Simulation summary

Task: estimate the PBEsol ΔSCF on r2SCAN+rVV10 geometries result for a Cl atom (bonded to 3 Ru of the surface) of the adsorbed product of the step TiCl4 → TiCl3* + Cl* on adsorbate-free Ru (0001) facet (0.99 nm⁻² coverage) (remark: its lab check passed, but had no case like this; the product may have lower forms).
Answer: Cl 2p3/2 binding energy (referenced to the Fermi level, calibrated to one measured line) 199.04 eV

Task: estimate the PBEsol ΔSCF on r2SCAN+rVV10 geometries result for a Cl atom (bonded to Si; one of 2 alike) of intact adsorbed Si2Cl6 on adsorbate-free Mo (110) facet (0.89 nm⁻² coverage) (remark: its lab check passed, but had no case like this; at best metastable, as a reacted form is lower; a charge-transfer final state, so the main line may lie higher).
Answer: Cl 2p3/2 binding energy (referenced to the Fermi level, calibrated to one measured line) 200.40 eV